Task: estimate the DFT-PBEsol result for the band of the O-H stretch of hydrogen-bonded OH bonded to two Al and Ru (the higher in wavenumber of 2 such; one mode per cell) at the reacting site after the step O-H* + RuCp2 → O-Ru(C5H5)* + CpH on hydroxylated α-Al₂O₃(0001) (15.3 bridging OH/nm²) (1.4 nm² cell) (remark: the product may have lower forms).
Answer: mean bond distance of the stretching bonds 0.984 angstrom

Task: estimate the HSE06 on r2SCAN geometries result for an O atom (bonded to 2 In, 1 Ga and 1 Zn; to 1 In, 1 Ga and 1 Zn without the defect; 3.07 Å from the defect) at an O vacancy (charge +2; the missing O was bonded to 2 In and 2 Zn; nearest metals Zn at 1.8 Å, Zn at 2.0 Å, In at 2.4 Å, In at 2.4 Å and Ga at 3.1 Å) in a-In–Ga–Zn–O with cation ratio In:Ga:Zn = 5:1:3 (remark: such values missed their lab check; a learned potential made the glass; includes a lasting rearrangement of the glass).
Answer: oxygen-17 quadrupolar coupling C_Q 3.47 MHz

Q: What does DFT-PBEsol give for hexagonal CdSe (cadmium selenide) [P6₃mc, no. 186] (wurtzite structure, in tension along [2-1-10], other stresses relaxed)?
A: The true tensile stress at 15% strain is 4.63 GPa, the true tensile stress at 17.5% strain is 4.94 GPa, the true tensile stress at 20% strain is 5.08 GPa and the true tensile stress at 22.5% strain is 4.96 GPa.

Q: What does B3LYP-D4/C-PCM give for the first intermediate in the cleavage of the Ga–N bond of the GaN cluster model GaF₂(H₂O)-NHGa(OH)₂(H₂O) by HF₂⁻ in water (3 further explicit waters, etchant at 1 mol/L, a path on which the metal first binds the new group; at this point: with the bond whole and a new group other than water on the metal)?
A: The Ga–N distance to the leaving group is 2.058 angstrom.

Q: What does DFT-r2SCAN give for boron interstitial in amorphous W₄N (relaxed from the largest voids, mean over sites) (remark: this method missed its lab check; a learned potential made the glass; single hops understate the barrier to diffusion)?
A: The lowest single-hop migration barrier is 1.01 eV and the solution energy at the saddle point of the lowest-barrier hop, relative to bulk B is 1.00 eV.

Task: estimate the rev-vdW-DF2 result for the band of the skeletal bend at W bonded to five F and two O (mixed with the skeletal bend at Hf bonded to F and six O; one mode per cell) at the reacting site after the step O-H* + WF6 → O-WF5* + HF on hydroxylated monoclinic HfO₂(-111) with terminal and bridging OH densities of 2.3 and 2.3 nm⁻² respectively (1.3 nm² cell) (remark: not checked against measurements; other bonds also changed, which the equation doesn't show; the product may have lower forms; less sure, as it couples to atoms that were held).
Answer: per-cell infrared absorption intensity for light polarized normal to the surface 14 km/mol

Q: What does RPBE on r2SCAN geometries give for dissolved Na in RuTi [Pm-3m] (rich limits set by the pure elements or spontaneous vacancies, ignoring other compounds) (remark: the same calculation in r2SCAN missed its lab check; may not be converged with the cell's size; this route is in doubt)?
A: The activation energy for Ti-vacancy-mediated diffusion at equilibrium under Ru-rich conditions, referenced to the most stable site is 4.61 eV and the Q (V_Ti mechanism, equilibrium, Ti-rich, from the most stable site) is 6.91 eV.

Task: estimate the DFT-r2SCAN result for an O atom (bonded to 1 In and 2 Ga; 3.83 Å from the defect) at interstitial H (charge -1; as a hydroxyl; nearest metals In at 2.5 Å, In at 2.6 Å, In at 2.8 Å, In at 3.0 Å and In at 3.3 Å) in amorphous indium-gallium oxide (3:1 In:Ga) (remark: not checked against measurements; a learned potential made the glass; it may ionize in a larger cell; metals trap two of the electrons, and in HSE06 such forms are almost never as stable as charge +1; without the cell's charged background, about 0.2 eV higher per unit of positive charge; with the core hole its sign may differ).
Answer: O 1s binding energy shift without final-state effects, relative to the O average in the defect-free film 0.51 eV and initial-state O 1s core-level binding energy shift relative to the same atom in the defect-free structure 0.07 eV

Task: estimate the r2SCAN+rVV10//rev-vdW-DF2 result for the bond-breaking step MoOCl₄* → MoOCl₃* + Cl* on chlorine-precovered molybdenum (321), 7.2 Cl nm⁻² (1.11 nm² cell) (remark: the same calculation in rev-vdW-DF2 missed its lab check on clean surfaces' barriers; the saddle has no imaginary mode on a rigid slab; the layer rearranges into a higher form than its reference, and a lower one may exist; any barrier to entering the layer is left out).
Answer: ETS − E(gas-phase reactant) -3.33 eV

Q: What does r2SCAN+rVV10 give for Ni3/Ir(111) (lowest form found, unreacted with the surface) (remark: this method missed its lab check)?
A: The binding energy per atom relative to isolated adatoms (positive = bound) is 0.24 eV, the ΔE for detaching one adatom to infinite separation on the surface is 0.58 eV, the formation energy per atom with respect to bulk metal is 0.54 eV and the energy released per atom on forming the adsorbed cluster from free gas-phase atoms (positive if exothermic) is 4.30 eV.

Task: estimate the DFT-HSE06 result for Zn_Si in zinc-blende SiGe (an ordered alloy, charge -1, spin 1/2, about Cs symmetry, nucleus: Ge with 3 Si at 2.38 to 2.39 Å and 1 Zn at 2.50 Å, with the most spin) (remark: probably depends on the cell's size).
Answer: atomic spin population (Voronoi partitioning) 0.227 electrons, s contribution to the site's PAW-sphere spin magnetisation 0.014 electrons, spin-up minus spin-down p occupation in the atom's PAW sphere 0.130 electrons and d contribution to the site's PAW-sphere spin magnetisation 0.001 electrons

Task: estimate the DFT-r2SCAN result for an O atom (bonded to 2 In and 1 Ga; 3.28 Å from the defect) at an O vacancy with one H 2.4 Å away (charge -1; as H on metal; the missing O was bonded to 1 In and 2 Ga; the metals nearest to the vacant site are Ga at 1.3 Å, In at 1.9 Å, Ga at 2.2 Å, Ga at 3.6 Å and In at 3.6 Å) in amorphous In-Ga oxide (In:Ga = 1:1) (remark: such values missed their lab check; a learned potential made the glass; metals trap two of the electrons, and in HSE06 such forms are almost never as stable as charge +1).
Answer: oxygen-17 quadrupolar coupling C_Q 3.51 MHz and asymmetry parameter of the nuclear quadrupole interaction 0.64